Relaxed structures from a DFT study of Ir on Zn's site in ZnO (P63mc)

They can include metastable forms and reference structures, such as a clean host or a free molecule. Learned potentials proposed many of the starting structures, and made any amorphous part.

A periodic cell (IrO150Zn149, charge +3), relaxed in HSE06:
300
Lattice="16.2469 0 0 -8.1234 14.0702 0 0 0 15.663" pbc="T T T"
Zn -1.626 4.659 0.031
Zn 1.624 4.659 0.031
Zn -4.903 10.334 0.031
Zn 4.9 10.334 0.031
Zn -3.278 13.148 0.031
Zn 3.276 13.148 0.031
Zn -3.28 7.487 0.057
Zn 3.278 7.487 0.057
Zn -0.001 13.167 0.057
O -0.001 1.876 1.975
O 3.249 1.877 1.974
O 6.498 1.875 1.975
O 9.747 1.875 1.975
O 12.995 1.877 1.974
O -1.622 4.69 1.998
O 1.62 4.69 1.998
O 4.871 4.691 1.975
O 8.122 4.69 1.969
O 11.373 4.691 1.975
O -3.253 7.503 2.014
O -0.001 7.534 1.965
O 3.25 7.503 2.014
O 6.496 7.505 1.975
O 9.749 7.505 1.975
O -4.874 10.322 1.998
O -1.6 10.304 1.965
O 1.598 10.304 1.965
O 4.872 10.322 1.998
O 8.122 10.317 1.974
O -6.5 13.132 1.975
O -3.253 13.13 1.998
O -0.001 13.135 2.014
O 3.25 13.13 1.998
O 6.498 13.132 1.975
Zn 1.624 0.938 2.603
Zn 4.873 0.947 2.611
Zn 11.372 0.947 2.611
Zn 14.621 0.938 2.603
Zn 8.122 0.957 2.619
Zn -0.001 3.739 2.622
Zn 3.256 3.748 2.611
Zn 12.989 3.748 2.611
Zn 6.5 3.754 2.6
Zn 9.744 3.754 2.6
Zn -1.624 6.561 2.606
Zn 1.622 6.561 2.606
Zn 4.889 6.557 2.619
Zn 8.122 6.563 2.6
Zn 11.355 6.557 2.619
Zn -3.254 9.385 2.606
Zn 3.252 9.385 2.606
Zn 6.505 9.376 2.611
Zn 9.739 9.376 2.611
Zn -4.887 12.201 2.622
Zn -1.631 12.196 2.606
Zn 1.629 12.196 2.606
Zn 4.885 12.201 2.622
Zn 8.122 12.194 2.603
Zn -0.001 9.38 2.671
O 1.624 0.939 4.586
O 4.874 0.943 4.593
O 8.122 0.944 4.599
O 11.371 0.943 4.593
O 14.621 0.939 4.586
O -0.001 3.752 4.602
O 3.253 3.751 4.593
O 6.499 3.753 4.584
O 9.746 3.753 4.584
O 12.992 3.751 4.593
O -1.631 6.56 4.595
O 1.629 6.56 4.595
O 4.878 6.563 4.599
O 8.122 6.565 4.584
O 11.367 6.563 4.599
O -3.258 9.379 4.595
O 3.256 9.379 4.595
O 6.501 9.377 4.593
O 9.743 9.377 4.593
O -4.876 12.195 4.602
O -1.628 12.202 4.595
O 1.626 12.202 4.595
O 4.873 12.195 4.602
O 8.122 12.194 4.586
O -0.001 9.38 4.695
Zn -0.001 1.868 5.212
Zn 3.245 1.874 5.211
Zn 6.496 1.885 5.214
Zn 9.749 1.885 5.214
Zn 13 1.874 5.211
Zn -1.633 4.671 5.214
Zn 1.631 4.671 5.214
Zn 4.88 4.684 5.214
Zn 8.122 4.69 5.207
Zn 11.365 4.684 5.214
Zn -0.001 7.439 5.19
Zn -3.264 7.497 5.208
Zn 3.262 7.497 5.208
Zn 6.506 7.502 5.214
Zn 9.739 7.502 5.214
Zn -4.895 10.322 5.214
Zn 4.893 10.322 5.214
Zn 8.122 10.322 5.211
Zn -1.683 10.351 5.19
Zn 1.681 10.351 5.19
Zn -6.507 13.136 5.212
Zn -3.263 13.148 5.214
Zn -0.001 13.148 5.208
Zn 3.261 13.148 5.214
Zn 6.505 13.137 5.212
O -0.001 1.875 7.199
O 3.245 1.875 7.198
O 6.496 1.877 7.202
O 9.748 1.877 7.202
O 12.999 1.875 7.198
O -1.626 4.687 7.205
O 1.624 4.687 7.205
O 4.873 4.689 7.202
O 8.122 4.69 7.194
O 11.372 4.689 7.202
O -3.251 7.504 7.204
O -0.001 7.485 7.236
O 3.249 7.504 7.204
O 6.499 7.505 7.202
O 9.746 7.505 7.202
O -4.878 10.32 7.205
O -1.643 10.328 7.236
O 1.641 10.328 7.236
O 4.876 10.32 7.205
O 8.122 10.322 7.198
O -6.501 13.133 7.199
O -3.253 13.134 7.205
O -0.001 13.134 7.204
O 3.251 13.134 7.205
O 6.499 13.133 7.199
Zn -0.001 9.38 7.338
Zn 1.621 0.937 7.816
Zn 4.869 0.949 7.815
Zn 11.376 0.949 7.815
Zn 14.624 0.937 7.816
Zn 8.122 0.956 7.816
Zn -0.001 3.74 7.816
Zn 3.256 3.744 7.815
Zn 12.989 3.744 7.815
Zn 6.502 3.755 7.816
Zn 9.743 3.755 7.816
Zn -1.658 6.541 7.814
Zn 1.656 6.541 7.814
Zn 4.888 6.558 7.816
Zn 8.122 6.562 7.816
Zn 11.357 6.558 7.816
Zn -3.289 9.365 7.814
Zn 3.287 9.365 7.814
Zn 6.509 9.378 7.815
Zn 9.736 9.378 7.815
Zn -4.885 12.2 7.816
Zn -1.632 12.236 7.814
Zn 1.629 12.236 7.814
Zn 4.883 12.2 7.816
Zn 8.122 12.197 7.816
O 1.624 0.938 9.805
O 4.876 0.94 9.807
O 8.122 0.939 9.81
O 11.369 0.94 9.807
O 14.621 0.938 9.805
O -0.001 3.759 9.811
O 3.251 3.754 9.807
O 6.5 3.754 9.805
O 9.745 3.754 9.805
O 12.994 3.754 9.807
O -1.632 6.573 9.824
O 1.63 6.573 9.824
O 4.873 6.566 9.81
O 8.122 6.564 9.805
O 11.372 6.566 9.81
O -3.248 9.372 9.824
O 3.246 9.372 9.824
O 6.498 9.378 9.807
O 9.747 9.378 9.807
O -4.869 12.191 9.811
O -1.617 12.197 9.824
O 1.615 12.197 9.824
O 4.867 12.191 9.811
O 8.122 12.195 9.805
Zn -0.001 1.869 10.423
Zn 3.244 1.874 10.418
Zn 6.495 1.886 10.423
Zn 9.749 1.886 10.423
Zn 13.001 1.874 10.418
Zn -1.634 4.661 10.423
Zn 1.632 4.661 10.423
Zn 4.88 4.683 10.423
Zn 8.122 4.69 10.426
Zn 11.365 4.683 10.423
Zn -0.001 7.401 10.361
Zn -3.277 7.489 10.436
Zn 3.275 7.489 10.436
Zn 6.507 7.502 10.423
Zn 9.737 7.502 10.423
Zn -4.905 10.326 10.423
Zn 4.903 10.326 10.423
Zn 8.122 10.323 10.418
Zn -1.715 10.37 10.361
Zn 1.713 10.37 10.361
Zn -6.506 13.136 10.423
Zn 6.504 13.136 10.423
Zn -3.272 13.154 10.423
Zn -0.001 13.163 10.436
Zn 3.27 13.154 10.423
O -0.001 9.38 10.678
O -0.001 1.879 12.411
O 3.24 1.871 12.407
O 6.49 1.87 12.413
O 9.755 1.87 12.413
O 13.005 1.871 12.407
O -1.617 4.696 12.417
O 1.615 4.696 12.417
O 4.864 4.687 12.413
O 8.122 4.69 12.414
O 11.381 4.687 12.413
O -3.243 7.509 12.432
O 3.241 7.509 12.432
O 6.496 7.514 12.413
O 9.748 7.514 12.413
O -4.866 10.323 12.417
O 4.864 10.323 12.416
O 8.122 10.328 12.407
O -6.498 13.131 12.411
O -3.25 13.122 12.417
O -0.001 13.124 12.432
O 3.248 13.122 12.417
O 6.495 13.131 12.411
O -0.001 7.549 12.559
O -1.587 10.296 12.559
O 1.585 10.296 12.559
Ir -0.001 9.38 12.728
Zn 1.616 0.934 13.042
Zn 14.628 0.934 13.042
Zn 4.857 0.959 13.044
Zn 8.122 0.99 13.049
Zn 11.388 0.959 13.044
Zn 3.258 3.728 13.044
Zn 12.987 3.728 13.044
Zn 6.5 3.753 13.039
Zn 9.745 3.753 13.039
Zn 4.917 6.541 13.049
Zn 11.327 6.541 13.049
Zn 8.122 6.564 13.039
Zn 6.524 9.384 13.044
Zn 9.721 9.384 13.044
Zn 8.122 12.203 13.042
Zn -0.001 3.73 13.057
Zn -4.894 12.206 13.057
Zn 4.892 12.206 13.057
Zn -1.782 6.458 13.155
Zn 1.779 6.458 13.155
Zn -3.422 9.3 13.155
Zn 3.42 9.3 13.155
Zn -1.641 12.384 13.155
Zn 1.639 12.384 13.155
O -0.001 9.38 14.781
O 1.625 0.939 15.024
O 4.875 0.932 15.023
O 8.122 0.934 15.024
O 11.37 0.932 15.023
O 14.62 0.939 15.024
O -0.001 3.757 15.033
O 3.244 3.757 15.023
O 6.496 3.752 15.02
O 9.749 3.752 15.02
O 13.001 3.757 15.023
O 4.87 6.568 15.024
O 8.122 6.568 15.02
O 11.375 6.568 15.024
O 6.492 9.382 15.023
O 9.753 9.382 15.023
O -4.871 12.192 15.033
O 4.869 12.192 15.033
O 8.122 12.193 15.024
O -1.634 6.569 15.077
O 1.632 6.569 15.076
O -3.252 9.372 15.077
O 3.25 9.372 15.077
O -1.619 12.2 15.077
O 1.617 12.2 15.077
Zn -0.001 1.868 15.659
Zn 3.247 1.875 15.658
Zn 6.494 1.883 15.659
Zn 9.75 1.883 15.659
Zn 12.998 1.875 15.658
Zn 4.877 4.684 15.659
Zn 8.122 4.69 15.651
Zn 11.368 4.684 15.659
Zn -0.001 7.504 15.65
Zn 6.505 7.504 15.659
Zn 9.74 7.504 15.659
Zn -1.626 10.319 15.65
Zn 1.624 10.319 15.65
Zn 8.122 10.32 15.658
Zn -6.507 13.137 15.659
Zn 6.505 13.137 15.659

A periodic cell (IrO150Zn149, charge +2, net moment 1 μB), relaxed in HSE06:
300
Lattice="16.2469 0 0 -8.1234 14.0702 0 0 0 15.663" pbc="T T T"
Zn 12.929 1.915 0.001
Zn 1.614 4.697 0
Zn -1.598 10.302 0.001
Zn 4.863 10.324 0
Zn -0.143 1.942 0.078
Zn 3.279 1.906 0.051
Zn -4.831 10.162 0.084
Zn 8.113 10.277 0.051
Zn -3.095 13.171 0.084
Zn 6.372 13.223 0.078
O -6.448 13.104 1.756
O -0.018 1.869 2.026
O 3.241 1.863 2
O 6.489 1.877 1.973
O 9.736 1.881 1.972
O 12.982 1.885 1.981
O -1.626 4.683 1.977
O 1.62 4.683 1.979
O 4.862 4.686 1.972
O 8.112 4.696 1.97
O 11.363 4.697 1.973
O -3.247 7.498 1.978
O 0.002 7.499 1.974
O 3.25 7.504 1.974
O 6.496 7.516 1.972
O 9.742 7.512 1.973
O -4.864 10.296 2.027
O -1.618 10.314 1.982
O 1.63 10.319 1.974
O 4.878 10.326 1.979
O 8.131 10.332 2
O -3.226 13.135 2.026
O 0.006 13.133 1.977
O 3.255 13.137 1.977
O 6.496 13.151 2.026
Zn 1.615 0.91 2.572
Zn 8.119 0.941 2.606
Zn 11.354 0.943 2.609
Zn 4.885 0.95 2.64
Zn -0.003 3.768 2.63
Zn 3.243 3.761 2.619
Zn 6.494 3.757 2.603
Zn 9.738 3.758 2.6
Zn 12.984 3.765 2.609
Zn -1.619 6.561 2.607
Zn 1.628 6.567 2.605
Zn 4.873 6.567 2.602
Zn 8.116 6.567 2.603
Zn 11.368 6.568 2.606
Zn -3.216 9.358 2.636
Zn 0.014 9.372 2.605
Zn 3.251 9.377 2.605
Zn 6.488 9.381 2.619
Zn 9.743 9.364 2.64
Zn -4.853 12.182 2.597
Zn -1.589 12.176 2.635
Zn 1.632 12.192 2.607
Zn 4.859 12.189 2.63
Zn 8.144 12.217 2.572
Zn 14.583 0.961 2.655
O 1.623 0.906 4.564
O 4.874 0.938 4.609
O 8.118 0.938 4.587
O 11.367 0.94 4.59
O 14.612 0.943 4.621
O 3.245 3.748 4.595
O 0.002 3.752 4.604
O 6.494 3.752 4.585
O 9.742 3.755 4.583
O 12.993 3.756 4.59
O -1.622 6.563 4.589
O 1.628 6.563 4.587
O 4.876 6.565 4.585
O 8.121 6.57 4.585
O 11.37 6.57 4.588
O -3.24 9.376 4.608
O 0.007 9.376 4.587
O 3.253 9.379 4.587
O 6.5 9.385 4.595
O 9.748 9.38 4.61
O -4.886 12.201 4.582
O -1.617 12.187 4.608
O 1.629 12.194 4.589
O 4.876 12.192 4.604
O 8.15 12.212 4.564
Zn 0.003 1.875 5.202
Zn 3.243 1.875 5.202
Zn 6.505 1.884 5.223
Zn 9.742 1.882 5.212
Zn 12.979 1.887 5.227
Zn -1.631 4.69 5.219
Zn 1.626 4.697 5.224
Zn 4.875 4.692 5.216
Zn 8.119 4.692 5.211
Zn 11.365 4.692 5.212
Zn -3.248 7.492 5.22
Zn 0.004 7.501 5.214
Zn 3.251 7.503 5.212
Zn 6.497 7.503 5.216
Zn 9.745 7.494 5.223
Zn -4.866 10.31 5.208
Zn -1.609 10.309 5.228
Zn 1.63 10.317 5.214
Zn 4.869 10.314 5.224
Zn 8.121 10.324 5.202
Zn -3.239 13.129 5.208
Zn 0.012 13.137 5.22
Zn 3.247 13.137 5.219
Zn 6.501 13.13 5.202
Zn -6.492 13.128 5.262
O -0.004 1.879 7.195
O 3.253 1.88 7.194
O 6.5 1.879 7.206
O 9.744 1.88 7.197
O 12.99 1.88 7.209
O -1.629 4.688 7.203
O 1.626 4.687 7.208
O 4.875 4.69 7.201
O 8.12 4.692 7.196
O 11.368 4.691 7.197
O -3.249 7.495 7.203
O 0.003 7.501 7.198
O 3.251 7.503 7.198
O 6.499 7.503 7.201
O 9.746 7.501 7.206
O -4.868 10.305 7.2
O -1.619 10.314 7.21
O 1.629 10.317 7.198
O 4.877 10.318 7.208
O 8.122 10.313 7.194
O -3.235 13.133 7.2
O 0.008 13.136 7.203
O 3.249 13.136 7.203
O 6.494 13.134 7.195
O -6.493 13.129 7.285
Zn 4.882 0.944 7.817
Zn 8.127 0.941 7.825
Zn 11.363 0.942 7.824
Zn 14.61 0.945 7.812
Zn 1.625 0.994 7.792
Zn -0.005 3.763 7.82
Zn 3.255 3.762 7.825
Zn 6.501 3.757 7.825
Zn 9.744 3.754 7.82
Zn 12.989 3.759 7.824
Zn -1.619 6.564 7.822
Zn 1.628 6.568 7.823
Zn 4.873 6.567 7.822
Zn 8.12 6.562 7.825
Zn 11.371 6.561 7.825
Zn -3.234 9.363 7.82
Zn 0.011 9.374 7.824
Zn 3.249 9.376 7.823
Zn 6.492 9.37 7.825
Zn 9.747 9.37 7.817
Zn -4.817 12.161 7.789
Zn -1.602 12.189 7.82
Zn 1.629 12.19 7.822
Zn 4.862 12.193 7.821
Zn 8.075 12.166 7.792
O 4.868 0.937 9.812
O 8.119 0.938 9.812
O 11.367 0.939 9.811
O 14.619 0.94 9.807
O 1.624 0.95 9.829
O 0 3.749 9.811
O 3.248 3.747 9.817
O 6.495 3.752 9.813
O 9.743 3.755 9.807
O 12.993 3.756 9.811
O -1.618 6.563 9.809
O 1.629 6.562 9.81
O 4.874 6.566 9.81
O 8.121 6.569 9.813
O 11.37 6.569 9.812
O -3.239 9.373 9.809
O 0.008 9.375 9.81
O 3.255 9.379 9.81
O 6.503 9.384 9.817
O 9.746 9.385 9.812
O -4.849 12.18 9.83
O -1.613 12.188 9.81
O 1.631 12.19 9.809
O 4.877 12.196 9.811
O 8.112 12.189 9.829
Zn -6.489 13.126 9.976
Zn -0.027 1.891 10.43
Zn 3.269 1.89 10.442
Zn 6.504 1.882 10.431
Zn 9.743 1.882 10.43
Zn 12.983 1.884 10.425
Zn -1.63 4.691 10.427
Zn 1.623 4.694 10.43
Zn 4.875 4.695 10.43
Zn 8.121 4.691 10.429
Zn 11.365 4.691 10.43
Zn -3.243 7.49 10.426
Zn 0.005 7.501 10.43
Zn 3.249 7.504 10.43
Zn 6.495 7.5 10.43
Zn 9.746 7.496 10.431
Zn -4.862 10.276 10.423
Zn -1.61 10.31 10.428
Zn 1.63 10.315 10.43
Zn 4.87 10.318 10.43
Zn 8.121 10.294 10.442
Zn -3.207 13.143 10.423
Zn 0.015 13.134 10.426
Zn 3.246 13.136 10.427
Zn 6.472 13.148 10.43
O -0.007 1.861 12.426
O 3.235 1.855 12.443
O 6.486 1.874 12.423
O 9.738 1.883 12.417
O 12.986 1.882 12.415
O -1.628 4.68 12.416
O 1.62 4.678 12.422
O 4.866 4.687 12.421
O 8.115 4.695 12.418
O 11.361 4.695 12.417
O -3.246 7.487 12.415
O 0.004 7.498 12.417
O 3.251 7.503 12.418
O 6.498 7.513 12.421
O 9.743 7.515 12.423
O -4.859 10.288 12.419
O -1.618 10.314 12.42
O 1.632 10.318 12.417
O 4.883 10.328 12.422
O 8.135 10.341 12.443
O -3.216 13.134 12.42
O 0.016 13.137 12.415
O 3.257 13.14 12.417
O 6.509 13.146 12.426
Zn 8.122 0.942 13.039
Zn 11.357 0.946 13.038
Zn 1.606 1.011 13.046
Zn -0.01 3.763 13.042
Zn 3.249 3.764 13.041
Zn 6.497 3.756 13.038
Zn 9.739 3.757 13.04
Zn 12.983 3.761 13.038
Zn -1.616 6.557 13.035
Zn 1.628 6.564 13.038
Zn 4.872 6.567 13.038
Zn 8.119 6.565 13.038
Zn 11.369 6.565 13.039
Zn -3.214 9.343 13.04
Zn 0.016 9.371 13.039
Zn 3.253 9.378 13.038
Zn 6.489 9.375 13.041
Zn -4.722 12.106 13.015
Zn -1.575 12.182 13.04
Zn 1.637 12.191 13.035
Zn 4.86 12.197 13.042
Zn 8.052 12.175 13.046
Zn 4.884 0.939 13.053
Zn 14.59 0.957 13.053
Zn 9.752 9.371 13.053
O -6.428 13.092 13.276
O 4.838 0.92 15.046
O 8.101 0.935 15.027
O 11.346 0.941 15.026
O 14.568 0.969 15.038
O -0.008 3.747 15.031
O 3.228 3.725 15.031
O 6.48 3.753 15.025
O 9.731 3.761 15.027
O 12.981 3.773 15.026
O -1.614 6.561 15.022
O 1.63 6.557 15.025
O 4.872 6.567 15.025
O 8.113 6.581 15.025
O 11.364 6.586 15.027
O -3.224 9.359 15.028
O 0.013 9.373 15.025
O 3.26 9.38 15.025
O 6.513 9.413 15.031
O 9.745 9.419 15.046
O -1.595 12.182 15.028
O 1.634 12.187 15.022
O 4.876 12.204 15.031
O 1.496 0.918 15.14
O -4.737 12.112 15.131
O 8.08 12.315 15.141
Ir -6.393 13.072 15.34
Zn 6.498 1.891 15.656
Zn 9.724 1.887 15.653
Zn -1.641 4.7 15.658
Zn 4.863 4.697 15.654
Zn 8.108 4.699 15.651
Zn 11.35 4.705 15.653
Zn -3.234 7.472 15.66
Zn 0.009 7.499 15.654
Zn 3.247 7.506 15.654
Zn 6.487 7.51 15.654
Zn 9.734 7.496 15.657
Zn 1.633 10.312 15.654
Zn 0.035 13.134 15.659
Zn 3.233 13.14 15.658

A periodic cell (IrO150Zn149, charge +1, net moment 2 μB), relaxed in HSE06:
300
Lattice="16.2469 0 0 -8.1234 14.0702 0 0 0 15.663" pbc="T T T"
Zn -0.03 1.924 0.044
Zn 6.538 1.884 0
Zn 4.899 4.71 0.002
Zn 6.494 7.472 0.002
Zn 9.76 7.466 0
Zn -4.865 10.262 0.038
Zn 6.442 13.133 0.044
Zn -3.196 13.152 0.038
Zn 3.373 1.96 0.068
Zn 8.112 10.169 0.068
O -6.55 13.161 1.797
O -0.009 1.889 2.011
O 3.27 1.889 2.029
O 6.51 1.879 1.983
O 9.754 1.874 1.978
O 13 1.874 1.978
O -1.625 4.695 1.982
O 1.627 4.694 1.982
O 4.88 4.692 1.985
O 8.129 4.686 1.979
O 11.378 4.685 1.978
O -3.252 7.508 1.982
O -0.003 7.507 1.978
O 3.25 7.504 1.978
O 6.5 7.497 1.985
O 9.75 7.492 1.983
O -4.887 10.315 2.012
O -1.631 10.321 1.978
O 1.62 10.319 1.978
O 4.872 10.313 1.982
O 8.122 10.293 2.029
O -3.254 13.145 2.012
O -0.005 13.132 1.982
O 3.244 13.13 1.982
O 6.482 13.133 2.011
Zn -4.914 12.217 2.538
Zn 1.625 0.941 2.574
Zn 4.899 0.948 2.634
Zn 8.133 0.937 2.609
Zn 11.375 0.936 2.607
Zn 14.613 0.943 2.624
Zn 9.753 3.749 2.605
Zn 0 3.774 2.619
Zn 3.252 3.778 2.628
Zn 6.506 3.755 2.61
Zn 13 3.751 2.607
Zn -1.626 6.572 2.607
Zn 1.622 6.574 2.604
Zn 4.87 6.568 2.612
Zn 8.124 6.558 2.61
Zn 11.378 6.557 2.609
Zn -3.246 9.381 2.613
Zn -0.004 9.382 2.602
Zn 3.24 9.378 2.604
Zn 6.477 9.364 2.628
Zn 9.752 9.353 2.634
Zn -1.624 12.19 2.613
Zn 1.618 12.192 2.607
Zn 4.855 12.182 2.619
Zn 8.12 12.191 2.574
O -4.904 12.211 4.549
O 1.623 0.924 4.573
O 4.879 0.943 4.611
O 8.125 0.938 4.593
O 11.374 0.937 4.591
O 14.619 0.939 4.603
O 0 3.759 4.6
O 3.247 3.761 4.607
O 6.5 3.753 4.594
O 9.75 3.75 4.59
O 12.999 3.751 4.591
O -1.628 6.569 4.592
O 1.621 6.571 4.589
O 4.871 6.567 4.595
O 8.123 6.564 4.594
O 11.373 6.564 4.593
O -3.251 9.384 4.596
O -0.004 9.382 4.588
O 3.243 9.38 4.589
O 6.489 9.377 4.607
O 9.746 9.372 4.611
O -1.629 12.193 4.596
O 1.62 12.194 4.592
O 4.867 12.189 4.6
O 8.134 12.202 4.573
Zn -0.001 1.882 5.198
Zn 3.248 1.881 5.198
Zn 6.509 1.881 5.223
Zn 9.75 1.876 5.216
Zn 12.991 1.879 5.22
Zn -1.63 4.696 5.217
Zn 1.622 4.702 5.223
Zn 4.88 4.693 5.221
Zn 8.127 4.687 5.217
Zn 11.373 4.688 5.216
Zn -3.252 7.505 5.216
Zn -0.003 7.508 5.214
Zn 3.246 7.506 5.216
Zn 6.498 7.497 5.221
Zn 9.749 7.492 5.223
Zn -4.876 10.329 5.187
Zn -1.624 10.317 5.219
Zn 1.62 10.318 5.214
Zn 4.862 10.314 5.223
Zn 8.118 10.316 5.198
Zn -6.505 13.136 5.239
Zn -3.26 13.128 5.187
Zn -0.003 13.134 5.216
Zn 3.241 13.133 5.217
Zn 6.493 13.129 5.198
O -0.008 1.885 7.192
O 3.253 1.884 7.193
O 6.502 1.878 7.207
O 9.749 1.876 7.201
O 12.994 1.878 7.205
O -1.631 4.694 7.203
O 1.622 4.694 7.207
O 4.879 4.692 7.205
O 8.126 4.688 7.202
O 11.372 4.689 7.201
O -3.253 7.504 7.202
O -0.003 7.507 7.2
O 3.247 7.505 7.202
O 6.499 7.498 7.205
O 9.748 7.499 7.207
O -4.876 10.316 7.183
O -1.629 10.32 7.204
O 1.62 10.318 7.2
O 4.869 10.317 7.207
O 8.118 10.31 7.193
O -3.248 13.134 7.183
O -0.003 13.135 7.202
O 3.242 13.134 7.203
O 6.486 13.134 7.192
O -6.505 13.135 7.263
Zn 4.88 0.94 7.811
Zn 8.128 0.939 7.826
Zn 11.369 0.939 7.827
Zn 14.614 0.942 7.816
Zn 1.623 0.992 7.784
Zn -0.007 3.767 7.822
Zn 3.253 3.766 7.819
Zn 6.503 3.755 7.827
Zn 9.749 3.751 7.825
Zn 12.994 3.754 7.827
Zn -1.627 6.571 7.823
Zn 1.621 6.573 7.827
Zn 4.87 6.568 7.825
Zn 8.123 6.561 7.827
Zn 11.373 6.561 7.826
Zn -3.249 9.375 7.82
Zn -0.003 9.381 7.825
Zn 3.241 9.379 7.827
Zn 6.488 9.369 7.819
Zn 9.749 9.373 7.811
Zn -4.836 12.172 7.784
Zn -1.621 12.196 7.82
Zn 1.619 12.193 7.823
Zn 4.858 12.192 7.822
Zn 8.075 12.168 7.784
O 4.872 0.936 9.802
O 8.124 0.937 9.812
O 11.375 0.937 9.813
O 14.626 0.935 9.807
O 1.623 0.958 9.819
O 13 3.75 9.813
O -0.001 3.757 9.81
O 3.248 3.758 9.807
O 6.499 3.752 9.813
O 9.75 3.751 9.811
O -1.627 6.571 9.809
O 1.621 6.57 9.813
O 4.869 6.568 9.81
O 8.124 6.565 9.813
O 11.373 6.565 9.812
O -3.257 9.386 9.809
O -0.007 9.384 9.811
O 3.244 9.381 9.813
O 6.492 9.377 9.807
O 9.749 9.382 9.802
O -4.87 12.191 9.813
O -1.634 12.197 9.809
O 1.619 12.193 9.809
O 4.869 12.191 9.81
O 8.105 12.185 9.819
Zn -6.507 13.137 10.009
Zn -0.023 1.897 10.437
Zn 3.275 1.897 10.429
Zn 6.504 1.878 10.432
Zn 9.749 1.876 10.434
Zn 12.994 1.878 10.436
Zn -1.629 4.699 10.432
Zn 1.624 4.698 10.434
Zn 4.878 4.695 10.43
Zn 8.127 4.688 10.435
Zn 11.373 4.688 10.434
Zn -3.251 7.505 10.432
Zn -0.003 7.509 10.435
Zn 3.246 7.506 10.435
Zn 6.496 7.497 10.43
Zn 9.749 7.498 10.432
Zn -4.877 10.3 10.443
Zn -1.628 10.32 10.434
Zn 1.619 10.318 10.435
Zn 4.866 10.314 10.434
Zn 8.118 10.285 10.428
Zn -3.236 13.143 10.443
Zn -0.002 13.132 10.432
Zn 3.239 13.131 10.432
Zn 6.468 13.141 10.437
O -0.005 1.889 12.423
O 3.267 1.89 12.412
O 6.5 1.874 12.42
O 9.753 1.874 12.42
O 13.008 1.869 12.424
O -1.629 4.698 12.418
O 1.627 4.69 12.423
O 4.884 4.692 12.416
O 8.13 4.686 12.421
O 11.377 4.686 12.42
O -3.256 7.512 12.417
O -0.004 7.508 12.42
O 3.248 7.504 12.42
O 6.501 7.494 12.416
O 9.75 7.503 12.42
O -4.891 10.335 12.426
O -1.638 10.325 12.421
O 1.619 10.319 12.42
O 4.875 10.315 12.423
O 8.119 10.295 12.412
O -3.273 13.138 12.426
O -0.01 13.133 12.417
O 3.24 13.132 12.418
O 6.484 13.13 12.423
Zn 8.13 0.938 13.042
Zn 11.375 0.937 13.044
Zn 9.753 3.749 13.044
Zn 12.999 3.75 13.044
Zn -0.008 3.78 13.049
Zn 3.262 3.778 13.049
Zn 6.506 3.752 13.044
Zn -1.63 6.575 13.043
Zn 1.621 6.573 13.045
Zn 4.872 6.567 13.041
Zn 8.126 6.559 13.044
Zn 11.375 6.56 13.042
Zn -3.254 9.379 13.049
Zn -0.008 9.384 13.044
Zn 3.241 9.379 13.045
Zn 6.482 9.355 13.049
Zn -1.627 12.198 13.049
Zn 1.614 12.194 13.043
Zn 4.845 12.187 13.049
Zn 4.885 0.945 13.06
Zn 14.625 0.936 13.059
Zn 1.636 1.07 13.066
Zn 9.747 9.366 13.06
Zn 8.014 12.117 13.065
Zn -4.827 12.166 13.112
O -6.563 13.169 13.267
O 4.903 0.943 15.044
O 8.142 0.935 15.029
O 11.388 0.931 15.03
O 14.649 0.922 15.046
O 9.758 3.746 15.03
O 13.01 3.742 15.03
O 0.001 3.767 15.033
O 3.271 3.787 15.033
O 6.508 3.753 15.031
O -1.622 6.567 15.027
O 1.622 6.57 15.03
O 4.869 6.569 15.026
O 8.126 6.557 15.031
O 11.384 6.551 15.029
O 6.479 9.343 15.032
O -3.244 9.365 15.032
O -0.004 9.382 15.029
O 3.244 9.38 15.03
O 9.758 9.351 15.044
O -1.61 12.196 15.032
O 1.625 12.191 15.027
O 4.861 12.186 15.033
O 1.706 1.124 15.104
O 8.002 12.03 15.104
O -4.773 12.135 15.107
Ir -6.629 13.206 15.362
Zn 9.764 1.873 15.656
Zn 13.003 1.872 15.658
Zn -1.628 4.701 15.661
Zn 1.631 4.701 15.66
Zn 8.137 4.682 15.657
Zn 11.383 4.677 15.656
Zn -3.244 7.493 15.66
Zn -0.001 7.508 15.655
Zn 3.246 7.506 15.655
Zn -1.626 10.318 15.655
Zn 1.62 10.316 15.655
Zn 4.868 10.307 15.66
Zn 0.012 13.132 15.66
Zn 3.237 13.129 15.661
